Relaxed structures from a DFT study of these cases:
- a Si dangling bond (backed by two Si and one O) with added O near the interface of HfSiO4 on Si(001)
- a Si dangling bond (backed by two Si and one O) near the interface of HfSiO4 on Si(001)

They can include metastable forms and reference structures, such as a clean host or a free molecule. Learned potentials proposed many of the starting structures, and made any amorphous part.

A periodic cell (H3Hf19O89Si123, charge -1), relaxed in r2SCAN:
234
Lattice="10.8885 0 0 0 10.8885 0 -1.2979 0.0441 32.6726" pbc="T T T"
O 9.27 1.396 0.126
O 3.662 6.817 0.09
Si 0.406 5.104 0.394
Si 4.884 5.761 0.415
Si 5.607 10.155 0.534
Si 8.132 2.481 0.598
Si 2.549 2.808 0.606
Si 7.478 8.632 0.623
Si 10.384 0.318 0.664
Si 2.572 7.904 0.682
Si 6.519 1.201 1.744
Si 9.434 4.118 1.681
Si 6.527 6.83 1.775
Si 1.188 1.372 1.909
Si 3.94 4.132 1.9
Si 3.856 9.441 1.93
Si 9.244 9.539 1.875
Si 1.169 6.654 2.02
Si 7.983 5.439 3.046
Si 5.263 2.653 3.145
Si 10.706 2.78 3.208
Si 10.62 8.114 3.186
Si 2.508 10.854 3.228
Si 5.188 8.072 3.294
Si 7.904 10.88 3.262
Si 2.568 5.384 3.368
Si 9.317 1.383 4.549
Si 6.648 4.047 4.476
Si 9.252 6.776 4.543
Si 1.129 9.476 4.55
Si 3.862 1.354 4.563
Si 6.553 9.492 4.608
Si 1.141 4.053 4.656
Si 3.886 6.761 4.703
Si 7.967 2.727 5.919
Si 5.289 5.371 5.936
Si 10.635 5.444 5.935
Si 7.92 8.127 5.947
Si -0.223 10.871 5.898
Si 5.199 10.875 5.944
Si 2.5 2.673 5.97
Si 2.483 8.155 5.968
Si 1.125 1.314 7.318
Si 6.585 1.358 7.272
Si 3.88 4.05 7.292
Si 9.299 4.078 7.319
Si 1.107 6.797 7.302
Si 6.586 6.762 7.335
Si 3.841 9.524 7.329
Si 9.301 9.513 7.269
Si 2.498 5.431 8.625
Si 7.933 10.868 8.626
Si -0.232 2.701 8.671
Si 5.232 2.704 8.654
Si 7.945 5.42 8.708
Si 5.203 8.141 8.677
Si -0.241 8.164 8.653
Si 2.48 10.868 8.705
Si 9.26 1.338 10.014
Si 3.874 1.364 10.021
Si 1.155 4.079 10.007
Si 3.817 6.785 10.033
Si 9.3 6.818 10.037
Si 1.108 9.493 10.049
Si 6.586 9.517 10.021
Si 6.556 4.06 10.055
Si 7.892 2.669 11.41
Si 2.541 2.75 11.373
Si 5.184 5.441 11.399
Si -0.206 5.453 11.36
Si 2.463 8.135 11.424
Si 7.928 8.159 11.412
Si -0.276 10.863 11.369
Si 5.227 10.889 11.376
Si 1.142 1.355 12.621
Si 9.285 4.089 12.654
Si 3.868 9.53 12.716
Si 6.524 1.326 12.837
Si 3.868 4.098 12.821
Si 1.107 6.774 12.817
Si 6.53 6.808 12.763
Si 9.267 9.53 12.794
Si -0.196 2.731 13.924
Si 2.477 0.021 13.998
Si 7.893 5.379 14.037
Si 5.197 8.22 14.147
Si 5.188 2.72 14.233
Si 2.505 5.452 14.204
Si -0.287 8.144 14.158
Si 7.88 10.836 14.205
Si 9.343 1.427 15.288
Si 1.081 4.021 15.415
Si 9.117 6.804 15.436
Si 1.181 9.543 15.387
Si 3.694 1.368 15.505
Si 6.635 4.056 15.566
Si 3.876 6.857 15.565
Si 6.545 9.482 15.691
Si -0.105 0.167 16.593
Si -0.469 5.287 16.593
Si 5.652 5.853 16.712
Si 8.383 2.947 16.791
Si 2.748 8.523 16.84
Si 4.913 10.781 16.832
Si 2.027 2.429 16.889
Si 7.343 7.529 16.891
O 9.392 4.178 17.244
O 0.923 1.246 17.349
O 3.863 9.634 17.515
H 10.012 10.303 17.612
O 0.34 6.162 17.691
O 5.353 0.819 18.12
O 8.207 2.031 18.097
H 5.288 5.486 18.103
O 2.044 8.235 18.286
O 2.359 2.98 18.371
O 7.633 7.53 18.503
Hf 0.566 7.186 19.321
O 3.129 0.659 19.612
Si 4.761 1.019 19.61
O -0.346 0.466 19.831
O 9.889 8.579 19.773
Hf 8.81 1.732 19.974
Hf 1.496 2.116 20.004
O 9.793 5.902 20.012
Hf 3.175 9.448 19.961
O 4.142 7.76 20.05
O 5.061 2.475 20.22
O -0.132 3.281 20.16
O 7.469 0.408 20.314
O 4.311 5.08 20.261
O 1.933 6.294 20.346
O 8.303 3.657 20.438
Hf 8.216 7.301 20.389
O 1.241 9.236 20.356
Si -0.262 9.861 20.514
O 5.164 10.563 20.493
Si 9.691 4.407 20.729
Si 3.511 6.417 20.742
Si 4.224 3.65 21.013
O 2.681 3.201 21.095
O 7.554 9.006 21.276
Si 6.584 10.384 21.465
O 7.015 6.241 21.669
O 1.351 0.966 21.883
O 9.294 1.679 22.108
O 3.136 9.795 22.085
O -0.671 9.927 22.068
O 9.932 4.752 22.303
O 3.627 6.659 22.314
O 9.271 7.379 22.344
O 4.884 3.909 22.501
O 5.698 9.272 22.627
Si 2.621 0.333 22.743
O 6.867 0.606 22.664
O 3.789 1.394 22.917
Si 7.989 1.689 23.137
Si 9.648 6.062 23.23
Hf 7.315 8.02 23.206
Hf -0.231 0.402 23.34
O 7.332 3.143 23.382
Hf 6.53 5.052 23.367
Hf 4.112 8.236 23.411
O 5.713 6.996 23.944
O 2.063 8.06 24.037
O 1.795 0.071 24.126
O 8.236 5.929 24.064
Hf 4.495 2.733 24.214
O 0.048 6.226 24.166
O 8.867 1.003 24.357
O 7.803 9.177 24.635
Si 1.341 6.867 24.886
O -0.288 10.012 24.939
O 5.576 1.351 25.046
O 5.572 4.417 25.163
O 2.482 5.74 25.178
O 3.923 9.318 25.229
O 2.925 3.173 25.302
Hf 1.674 9.489 25.785
Hf 8.823 10.312 25.839
Si 2.476 4.462 26.191
O 0.944 7.702 26.214
Si 5.839 1.158 26.608
Si 4.426 9.433 26.776
O 7.318 0.571 26.914
O 9.694 1.124 26.946
O 1.003 4.478 26.861
O 5.594 8.374 27.138
O 4.822 0.059 27.191
Hf 5.673 4.513 27.239
O 5.736 2.584 27.314
O 1.024 10.619 27.252
O 3.546 4.611 27.432
O 8.886 9.088 27.384
O 3.055 9.23 27.586
O 7.569 4.873 27.733
Si 0.139 0.895 27.83
O 1.001 2.173 28.157
O 5.043 6.261 28.615
Hf 8.318 1.115 28.658
Hf 0.568 4.025 28.692
Si 5.676 7.761 28.671
O 9.469 3.254 28.799
Si 8.384 8.869 28.895
Si 8.612 4.669 28.959
O -0.951 5.652 29.029
O 7.261 7.7 29.052
O -0.69 0.42 29.204
O 7.793 10.267 29.446
O 5.256 3.901 29.514
O 1.616 5.743 29.571
O 4.809 8.701 29.635
Hf 3.593 5.053 29.678
O 7.13 2.095 29.814
O -1.166 8.474 29.791
Hf 3.246 9.933 29.78
O 3.788 1.071 29.909
O 2.312 3.346 29.907
O 1.542 8.743 29.892
O 7.708 4.588 30.319
Hf 0.184 6.992 30.309
O 1.513 0.512 30.424
Si 6.526 3.445 30.418
Si 2.521 1.819 30.552
Hf 0.085 10.036 30.633
O 3.984 5.358 31.571
O -0.842 6.002 31.69
O 3.646 10.019 31.745
H 6.579 8.292 31.915
O 6.121 3.221 31.968
O 0.405 8.395 32.042
O -1.067 10.716 32.021
O 2.251 2.19 32.151
O 0.108 3.881 32.664

A periodic cell (H3Hf19O89Si123, charge -1), relaxed in r2SCAN:
234
Lattice="10.8885 0 0 0 10.8885 0 -1.2979 0.0441 32.6726" pbc="T T T"
O 1.37 3.878 0.064
O 9.233 1.416 0.181
O 3.698 6.785 0.154
Si 0.342 5.123 0.427
Si 4.91 5.714 0.425
Si 8.118 2.521 0.64
Si 2.495 2.815 0.615
Si 10.263 0.258 0.715
Si 2.588 7.864 0.675
Si 7.409 8.758 0.671
Si 5.701 10.483 0.781
Si 9.41 4.149 1.724
Si 6.516 6.872 1.767
Si 1.145 1.333 1.861
Si 3.928 4.116 1.914
Si 3.856 9.484 1.867
Si 6.634 1.332 2.038
Si 1.147 6.682 2.035
Si 9.164 9.563 2.016
Si 7.973 5.496 3.07
Si 10.698 2.764 3.203
Si 10.612 8.136 3.232
Si 2.495 10.862 3.206
Si 5.236 2.732 3.272
Si 5.177 8.123 3.277
Si 2.558 5.398 3.37
Si 7.945 0.026 3.466
Si 6.647 4.127 4.539
Si 3.832 1.354 4.592
Si 9.25 6.794 4.584
Si 1.133 9.509 4.572
Si 9.371 1.43 4.655
Si 1.133 4.053 4.653
Si 3.88 6.798 4.693
Si 6.521 9.499 4.673
Si -0.186 0.007 5.963
Si 2.487 2.689 5.992
Si 7.966 2.773 5.963
Si 5.279 5.436 5.973
Si 10.634 5.444 5.95
Si 7.916 8.143 5.988
Si 2.482 8.177 5.98
Si 5.171 10.892 5.987
Si 6.579 1.382 7.289
Si 3.877 4.077 7.3
Si 1.108 6.808 7.307
Si 9.304 9.535 7.294
Si 1.143 1.34 7.374
Si 9.302 4.106 7.361
Si 6.584 6.793 7.382
Si 3.828 9.538 7.366
Si 2.495 5.449 8.639
Si 7.931 10.891 8.642
Si -0.232 2.722 8.705
Si 5.23 2.731 8.665
Si 7.946 5.444 8.741
Si -0.238 8.176 8.665
Si 5.201 8.169 8.713
Si 2.488 10.886 8.748
Si 3.887 1.387 10.042
Si 9.258 1.354 10.033
Si 1.159 4.101 10.03
Si 3.815 6.799 10.049
Si 6.591 9.542 10.044
Si 6.556 4.076 10.074
Si 9.307 6.84 10.059
Si 1.106 9.504 10.066
Si 5.235 0.025 11.398
Si 7.892 2.684 11.425
Si 2.548 2.767 11.389
Si -0.202 5.474 11.378
Si 5.184 5.456 11.412
Si 2.464 8.148 11.438
Si 7.935 8.18 11.428
Si -0.277 10.875 11.379
Si 1.149 1.363 12.623
Si 9.29 4.101 12.661
Si 3.871 9.545 12.722
Si 3.875 4.111 12.836
Si 1.114 6.791 12.833
Si 6.535 6.821 12.767
Si 9.275 9.546 12.809
Si 6.532 1.345 12.857
Si -0.182 2.742 13.92
Si 2.477 0.028 14.005
Si 7.892 5.386 14.039
Si 5.207 8.236 14.146
Si 5.192 2.734 14.248
Si 2.511 5.463 14.213
Si -0.277 8.161 14.17
Si 7.892 10.855 14.214
Si 9.363 1.442 15.286
Si 1.09 4.024 15.417
Si 9.122 6.812 15.423
Si 1.191 9.553 15.411
Si 3.693 1.375 15.505
Si 6.643 4.065 15.579
Si 3.893 6.865 15.559
Si 6.556 9.498 15.685
Si -0.097 0.184 16.607
Si -0.462 5.296 16.575
Si 5.662 5.867 16.715
Si 8.404 2.958 16.786
Si 2.779 8.524 16.838
Si 4.926 10.796 16.823
Si 2.039 2.439 16.897
Si 7.353 7.543 16.866
O 9.402 4.195 17.248
O 0.929 1.262 17.371
O 3.894 9.637 17.525
O 0.373 6.189 17.642
H 10.006 10.327 17.619
O 5.36 0.858 18.093
O 8.248 2.012 18.074
H 5.297 5.522 18.113
O 2.117 8.208 18.3
O 2.393 2.984 18.376
O 7.656 7.543 18.472
Hf 0.604 7.162 19.298
O 3.151 0.655 19.615
Si 4.784 1.013 19.595
O -0.307 0.431 19.847
O 9.951 8.553 19.751
Hf 8.85 1.705 19.944
O 9.829 5.862 19.948
Hf 3.215 9.428 19.931
Hf 1.535 2.098 20.002
O -0.122 3.231 20.112
O 5.093 2.448 20.244
O 4.13 7.731 20.192
O 7.502 0.386 20.257
O 4.334 5.052 20.286
O 1.931 6.218 20.321
Hf 8.266 7.269 20.337
O 8.32 3.618 20.394
O 1.289 9.207 20.365
O 5.204 10.527 20.418
Si -0.216 9.826 20.522
Si 9.709 4.371 20.666
Si 3.482 6.346 20.798
Si 4.258 3.621 21.042
O 2.713 3.171 21.105
O 7.694 9.002 21.216
Si 6.641 10.33 21.385
O 7.093 6.214 21.614
O 1.357 0.979 21.911
O 9.29 1.632 22.118
O 3.169 9.814 22.061
O -0.613 9.897 22.088
O 9.949 4.691 22.239
O 9.348 7.345 22.282
O 3.528 6.532 22.378
O 5.786 9.177 22.437
O 4.922 3.881 22.523
O 6.879 0.54 22.614
Si 2.635 0.328 22.75
O 3.798 1.375 22.991
Si 7.962 1.637 23.133
Hf 7.401 7.986 23.134
Si 9.723 6.018 23.151
Hf -0.267 0.422 23.329
Hf 4.198 8.216 23.252
O 7.312 3.087 23.363
Hf 6.579 5.032 23.371
O 5.787 6.95 23.826
O 8.328 5.898 24.016
O 0.211 6.173 23.956
O 2.19 8.111 24.133
O 1.768 10.898 24.111
Hf 4.599 2.706 24.26
O 8.825 0.994 24.387
O 7.839 9.143 24.589
Si 1.397 6.827 24.825
O 4.482 9.385 24.857
O -0.375 10.079 25.008
O 5.674 1.293 25.095
O 5.663 4.401 25.17
O 2.567 5.771 25.16
O 2.993 3.194 25.265
Hf 1.457 9.439 25.641
Hf 8.686 10.303 25.901
O 0.737 7.657 26.053
Si 2.529 4.477 26.16
Si 4.594 9.336 26.43
Si 5.796 1.125 26.685
O 1.05 4.543 26.797
O 3.099 8.917 26.94
O 5.685 8.325 27.042
O 7.319 0.651 27.062
O 9.802 0.806 27.108
O 4.775 10.811 27.14
O 5.483 2.533 27.339
Hf 5.669 4.482 27.294
O 3.582 4.652 27.389
O 8.719 9.003 27.397
O 1.277 10.48 27.452
O 1.045 2.179 27.831
O 7.608 4.687 27.761
Si 0.312 0.809 27.936
O 5.094 6.228 28.524
Hf 0.667 3.969 28.626
Si 5.559 7.763 28.593
Hf 8.466 1.149 28.774
O 9.512 3.101 28.87
Hf 2.768 9.659 28.881
Si 8.638 4.511 28.995
O -0.955 5.515 29.02
Si 8.318 8.853 28.951
O 7.059 7.864 29.207
O -0.352 0.507 29.432
O 4.431 8.654 29.355
O 5.276 3.924 29.513
O 1.616 5.922 29.501
O 7.999 10.314 29.553
O 2.283 3.527 29.674
Hf 3.499 5.007 29.679
O 1.307 8.713 29.683
O 2.662 0.508 29.841
O 7.079 2.055 29.773
O 9.615 8.347 29.815
Hf 0.063 6.876 30.274
Si 6.5 3.408 30.425
O 7.745 4.484 30.361
Hf -0.071 9.922 30.863
Si 2.529 0.797 31.431
O 3.977 5.303 31.596
O -0.989 5.942 31.692
H 6.541 8.528 31.946
O 3.966 0.304 32.018
O 6.089 3.162 31.978
O 0.412 8.197 31.992
O 1.331 10.74 31.961
O 2.117 2.248 32.07
O 9.392 10.412 32.056

A periodic cell (H3Hf19O89Si123, charge -1), relaxed in r2SCAN:
234
Lattice="10.8885 0 0 0 10.8885 0 -1.2979 0.0441 32.6726" pbc="T T T"
O 9.214 1.484 0.128
O 3.554 6.833 0.066
Si 2.001 3.096 0.215
Si 4.832 5.814 0.38
Si 5.658 10.236 0.463
Si 10.306 0.356 0.606
Si 8.053 2.537 0.61
Si 0.01 5.519 0.6
Si 7.441 8.644 0.645
O 0.913 4.186 0.703
Si 2.556 7.969 0.745
Si 3.763 4.088 1.603
Si 6.457 1.259 1.748
Si 1.073 1.478 1.772
Si 9.17 4.268 1.756
Si 6.398 6.908 1.802
Si 3.85 9.568 1.851
Si 9.168 9.619 1.871
Si 1.058 6.902 2.134
Si 5.097 2.728 3.027
Si 2.421 0.082 3.112
Si 10.577 2.867 3.136
Si 7.777 5.532 3.131
Si 2.474 5.398 3.223
Si 7.829 0.062 3.263
Si 5.094 8.184 3.283
Si 10.513 8.296 3.281
Si 3.757 1.433 4.5
Si 9.227 1.479 4.527
Si 6.447 4.111 4.464
Si 1.056 9.646 4.549
Si 1.044 4.122 4.577
Si 3.758 6.807 4.61
Si 9.142 6.866 4.552
Si 6.472 9.57 4.606
Si 5.099 0.072 5.906
Si 10.577 0.108 5.905
Si 2.397 2.753 5.918
Si 7.835 2.804 5.876
Si 5.145 5.461 5.92
Si 10.55 5.511 5.891
Si 2.386 8.227 5.906
Si 7.825 8.21 5.96
Si 6.487 1.428 7.249
Si 1.043 1.415 7.312
Si 3.765 4.122 7.27
Si 9.197 4.149 7.272
Si 6.48 6.83 7.317
Si 1.016 6.872 7.26
Si 3.753 9.584 7.284
Si 9.222 9.598 7.256
Si 7.844 0.054 8.608
Si 5.138 2.779 8.626
Si 2.396 5.506 8.604
Si -0.323 8.233 8.628
Si 2.398 0.044 8.67
Si -0.329 2.787 8.65
Si 7.856 5.487 8.677
Si 5.111 8.215 8.657
Si 3.795 1.423 9.993
Si 9.181 1.405 9.996
Si 6.478 4.12 10.031
Si 1.063 4.152 9.992
Si 3.734 6.848 10.011
Si 9.22 6.88 10.009
Si 1.034 9.555 10.024
Si 6.507 9.58 10.002
Si -0.348 0.035 11.346
Si 2.461 2.808 11.347
Si -0.29 5.521 11.348
Si 5.151 0.064 11.358
Si 7.816 2.731 11.394
Si 5.109 5.5 11.376
Si 2.388 8.196 11.407
Si 7.855 8.217 11.39
Si 1.077 1.405 12.605
Si 9.217 4.143 12.643
Si 6.466 6.855 12.742
Si 3.803 9.583 12.7
Si 6.456 1.38 12.823
Si 3.8 4.146 12.799
Si 1.038 6.831 12.803
Si 9.203 9.583 12.773
Si -0.254 2.783 13.909
Si 2.415 0.067 13.989
Si 7.824 5.424 14.029
Si -0.351 8.198 14.145
Si 5.145 8.271 14.125
Si 5.125 2.772 14.222
Si 2.441 5.499 14.184
Si 7.818 10.886 14.187
Si 9.289 1.47 15.269
Si 1.036 4.055 15.408
Si 9.062 6.844 15.42
Si 1.127 9.582 15.386
Si 3.647 1.401 15.497
Si 3.832 6.897 15.533
Si 6.58 4.093 15.569
Si 6.503 9.514 15.678
Si -0.162 0.209 16.58
Si -0.519 5.324 16.57
Si 5.599 5.898 16.704
Si 8.344 2.978 16.792
Si 2.714 8.55 16.819
Si 4.881 10.812 16.821
Si 1.989 2.455 16.885
Si 7.306 7.56 16.896
O 9.34 4.224 17.233
O 0.869 1.286 17.336
O 3.833 9.659 17.508
H 9.945 10.36 17.603
O 0.302 6.2 17.661
O 5.345 0.828 18.116
O 8.214 2.052 18.099
H 5.212 5.538 18.09
O 2.051 8.229 18.278
O 2.356 2.967 18.375
O 7.624 7.54 18.505
Hf 0.581 7.161 19.315
O 3.153 0.638 19.634
Si 4.786 0.997 19.623
O -0.293 0.441 19.839
O 9.919 8.562 19.771
Hf 3.2 9.413 19.928
Hf 8.851 1.714 19.962
Hf 1.523 2.096 20.013
O 9.814 5.881 20.013
O 4.159 7.721 20.051
O -0.103 3.265 20.163
O 7.516 0.385 20.304
O 5.093 2.436 20.264
O 4.356 5.029 20.283
O 1.964 6.234 20.292
Hf 8.234 7.282 20.383
O 1.278 9.192 20.371
O 8.335 3.628 20.451
Si -0.222 9.833 20.519
O 5.21 10.534 20.483
Si 9.718 4.387 20.737
Si 3.531 6.364 20.724
O 2.706 3.172 21.115
Si 4.253 3.608 21.057
O 7.606 8.987 21.283
Si 6.633 10.363 21.462
O 7.048 6.218 21.659
O 1.407 0.937 21.903
O 9.362 1.642 22.094
O 3.187 9.757 22.069
O -0.619 9.894 22.078
O 9.965 4.739 22.309
O 3.622 6.595 22.299
O 9.297 7.359 22.345
O 4.891 3.866 22.556
O 5.75 9.249 22.625
Si 2.689 0.293 22.742
O 6.942 0.578 22.662
O 3.829 1.372 22.971
Si 8.059 1.672 23.123
Si 9.661 6.043 23.237
Hf 7.357 8.001 23.22
Hf -0.159 0.373 23.335
O 7.428 3.138 23.344
Hf 6.565 5.004 23.359
Hf 4.152 8.178 23.361
O 5.74 6.964 23.917
O 8.246 5.922 24.066
O 2.144 7.9 24.118
O 1.868 10.864 24.113
O 0.022 6.213 24.212
Hf 4.503 2.711 24.307
O 8.945 1.003 24.356
O 7.875 9.157 24.66
O 5.703 1.355 25.018
Si 1.321 6.774 24.98
O -0.207 10.004 24.962
O 5.646 4.368 25.168
O 4.011 9.227 25.176
O 2.292 5.544 25.364
O 2.979 3.068 25.5
Hf 1.785 9.406 25.759
Hf 8.904 10.324 25.823
O 0.935 7.693 26.256
Si 2.47 4.324 26.432
Si 5.962 1.113 26.58
Si 4.584 9.272 26.701
O 7.503 0.702 26.919
O -0.973 1.158 26.977
O 5.733 8.189 27.061
O 5.109 10.741 27.058
O 1.287 10.648 27.208
O 5.668 2.5 27.31
Hf 5.782 4.436 27.265
O 1.169 4.187 27.359
O 9.042 9.152 27.396
O 3.69 4.66 27.482
O 3.22 9.054 27.534
O 7.708 4.719 27.778
Si 0.292 0.772 27.861
O 1.221 1.933 28.556
O 5.274 6.151 28.625
Si 5.887 7.646 28.613
Hf 8.469 1.099 28.703
O 9.555 3.115 28.935
Si 8.551 8.875 28.906
Si 8.711 4.547 29.039
O 7.468 7.659 28.987
O 3.616 0.703 29.086
O -0.525 0.252 29.196
O -0.851 5.519 29.227
Hf 0.623 3.91 29.291
O 5.375 3.851 29.485
O 7.9 10.245 29.453
O 4.997 8.546 29.595
Si 2.454 1.611 29.661
Hf 3.733 5.024 29.685
Hf 3.395 9.68 29.703
O 7.179 2.013 29.808
O 1.69 5.655 29.847
O -1.017 8.48 29.816
O 2.761 3.201 29.882
O 1.64 8.71 29.959
Si 6.592 3.369 30.424
O 7.789 4.49 30.386
Hf 0.221 6.99 30.462
O 1.706 0.595 30.72
Hf 0.245 10.097 30.768
O 0.588 3.172 31.271
O 4.079 5.497 31.56
O 3.913 10.18 31.586
O -0.989 6.182 31.802
O 6.055 3.18 31.932
H 6.56 8.282 31.948
O -1.152 10.76 31.943
O 0.397 8.475 32.104

A periodic cell (H3Hf19O89Si123, charge -1), relaxed in HSE06:
234
Lattice="10.8885 0 0 0 10.8885 0 -1.2979 0.0441 32.6726" pbc="T T T"
O 1.351 3.867 0.102
O 9.235 1.415 0.214
O 3.698 6.791 0.186
Si 4.903 5.715 0.444
Si 0.333 5.118 0.453
Si 2.48 2.806 0.637
Si 10.257 0.254 0.741
Si 8.117 2.519 0.654
Si 2.58 7.862 0.693
Si 7.392 8.76 0.706
Si 5.687 10.481 0.816
Si 9.402 4.147 1.745
Si 6.506 6.868 1.79
Si 1.137 1.327 1.888
Si 3.919 4.113 1.927
Si 3.842 9.481 1.892
Si 9.153 9.563 2.041
Si 6.631 1.334 2.056
Si 1.14 6.68 2.054
Si 7.966 5.495 3.087
Si 10.69 2.764 3.22
Si 10.604 8.134 3.248
Si 2.487 10.86 3.229
Si 5.23 2.734 3.285
Si 5.168 8.12 3.293
Si 2.553 5.395 3.385
Si 7.938 0.029 3.486
Si 3.828 1.354 4.604
Si 6.641 4.126 4.551
Si 9.244 6.792 4.597
Si 1.124 9.505 4.587
Si 9.365 1.43 4.671
Si 1.127 4.052 4.665
Si 3.872 6.796 4.708
Si 6.513 9.498 4.683
Si 2.482 2.688 6
Si 7.96 2.773 5.972
Si 5.275 5.435 5.981
Si 10.628 5.443 5.958
Si 7.909 8.143 5.995
Si 2.475 8.175 5.99
Si -0.192 10.895 5.973
Si 5.166 10.891 5.995
Si 6.574 1.381 7.293
Si 3.873 4.076 7.304
Si 1.102 6.807 7.313
Si 9.299 9.534 7.298
Si 1.139 1.339 7.379
Si 9.297 4.106 7.366
Si 6.579 6.793 7.387
Si 3.822 9.537 7.37
Si 2.492 5.448 8.639
Si 7.927 10.89 8.642
Si -0.236 2.721 8.705
Si 5.226 2.731 8.665
Si 7.942 5.444 8.743
Si -0.243 8.176 8.665
Si 5.197 8.169 8.712
Si 2.484 10.885 8.749
Si 3.883 1.387 10.038
Si 9.255 1.353 10.029
Si 1.157 4.098 10.024
Si 3.812 6.799 10.045
Si 6.588 9.541 10.04
Si 6.553 4.075 10.071
Si 9.304 6.839 10.055
Si 1.102 9.503 10.064
Si 5.233 0.025 11.387
Si 7.889 2.682 11.417
Si 2.546 2.768 11.382
Si -0.204 5.472 11.367
Si 5.181 5.456 11.403
Si 2.462 8.147 11.43
Si 7.932 8.179 11.42
Si -0.28 10.875 11.372
Si 1.147 1.363 12.612
Si 9.289 4.101 12.647
Si 3.872 9.544 12.708
Si 6.528 1.343 12.845
Si 3.874 4.111 12.825
Si 1.113 6.786 12.819
Si 6.533 6.82 12.754
Si 9.272 9.546 12.797
Si -0.186 2.743 13.905
Si 2.481 0.029 13.988
Si 7.892 5.385 14.021
Si -0.278 8.158 14.147
Si 5.208 8.237 14.128
Si 5.193 2.735 14.232
Si 2.512 5.464 14.198
Si 7.885 10.851 14.198
Si 9.355 1.44 15.263
Si 1.091 4.025 15.398
Si 9.12 6.812 15.4
Si 1.193 9.546 15.379
Si 3.696 1.378 15.486
Si 3.896 6.869 15.536
Si 6.647 4.065 15.559
Si 6.552 9.493 15.669
Si -0.097 0.176 16.564
Si -0.463 5.299 16.55
Si 5.667 5.87 16.686
Si 8.406 2.957 16.769
Si 7.359 7.541 16.849
Si 2.781 8.529 16.816
Si 4.925 10.796 16.807
Si 2.034 2.431 16.871
O 9.403 4.196 17.21
O 0.933 1.248 17.311
O 3.888 9.643 17.501
O 0.358 6.189 17.625
H 10.018 10.325 17.589
O 5.358 0.85 18.082
O 8.26 2.028 18.066
H 5.295 5.519 18.079
O 2.12 8.21 18.274
O 2.37 2.965 18.355
O 7.671 7.539 18.451
Hf 0.617 7.162 19.274
O 3.164 0.662 19.612
Si 4.795 1.017 19.585
O 9.966 8.552 19.742
O -0.307 0.431 19.834
Hf 8.856 1.711 19.936
O 9.842 5.864 19.946
Hf 3.224 9.436 19.921
Hf 1.552 2.111 20.007
O -0.111 3.232 20.119
O 5.101 2.455 20.227
O 4.136 7.738 20.163
O 7.504 0.398 20.255
O 4.352 5.062 20.282
O 1.95 6.225 20.293
Hf 8.277 7.274 20.322
O 1.3 9.215 20.34
O 8.339 3.625 20.393
O 5.212 10.535 20.413
Si -0.204 9.828 20.507
Si 9.725 4.377 20.666
Si 3.495 6.358 20.777
Si 4.278 3.63 21.033
O 2.734 3.184 21.095
O 7.695 9.005 21.201
Si 6.65 10.337 21.378
O 7.114 6.225 21.61
O 1.367 0.986 21.907
O 9.297 1.629 22.114
O 3.176 9.822 22.053
O -0.592 9.901 22.071
O 9.966 4.703 22.235
O 9.354 7.352 22.271
O 3.536 6.56 22.353
O 5.796 9.185 22.434
O 4.94 3.88 22.514
O 6.894 0.539 22.61
Si 2.639 0.331 22.745
O 3.792 1.381 23.001
Si 7.973 1.636 23.13
Si 9.731 6.03 23.141
Hf 7.412 7.991 23.121
Hf -0.262 0.419 23.32
Hf 4.211 8.224 23.253
O 7.326 3.085 23.359
Hf 6.597 5.032 23.367
O 5.799 6.95 23.807
O 0.213 6.194 23.949
O 8.34 5.906 24.006
O 2.203 8.114 24.143
O 1.767 10.895 24.1
Hf 4.599 2.716 24.258
O 8.836 0.989 24.378
O 7.869 9.13 24.586
Si 1.398 6.835 24.824
O 4.494 9.374 24.868
O -0.366 10.092 25.008
O 5.672 1.308 25.096
O 5.676 4.402 25.163
O 2.554 5.771 25.163
O 3.001 3.205 25.269
Hf 1.462 9.447 25.641
Hf 8.694 10.297 25.902
O 0.741 7.667 26.048
Si 2.533 4.481 26.166
Si 4.599 9.342 26.44
Si 5.808 1.132 26.68
O 1.063 4.53 26.812
O 3.099 8.947 26.945
O 7.328 0.655 27.054
O 9.801 0.795 27.121
O 5.67 8.316 27.054
O 4.798 10.815 27.137
O 5.499 2.537 27.338
Hf 5.675 4.483 27.301
O 3.595 4.666 27.384
O 8.711 9.007 27.408
O 1.269 10.472 27.466
O 7.613 4.688 27.768
O 1.035 2.167 27.85
Si 0.306 0.798 27.953
O 5.096 6.226 28.542
Hf 0.672 3.961 28.638
Si 5.548 7.764 28.604
Hf 8.464 1.147 28.778
O 9.509 3.093 28.872
Hf 2.748 9.65 28.898
Si 8.638 4.5 29.001
O -0.952 5.497 29.037
Si 8.311 8.854 28.96
O 7.043 7.881 29.219
O -0.36 0.497 29.444
O 4.412 8.645 29.358
O 5.28 3.926 29.523
O 1.608 5.909 29.531
O 8.004 10.314 29.562
O 2.297 3.526 29.666
Hf 3.502 5.008 29.695
O 1.286 8.705 29.698
O 7.078 2.053 29.776
O 9.601 8.336 29.829
O 2.652 0.484 29.875
Hf 0.052 6.865 30.294
Si 6.503 3.402 30.432
O 7.747 4.476 30.363
Hf -0.088 9.913 30.883
Si 2.511 0.782 31.462
O 3.965 5.305 31.615
O -0.989 5.931 31.717
O 6.102 3.156 31.986
O 0.407 8.188 32.007
H 6.519 8.534 31.98
O 1.315 10.725 31.985
O 3.945 0.302 32.057
O 2.087 2.235 32.086
O 9.388 10.408 32.086
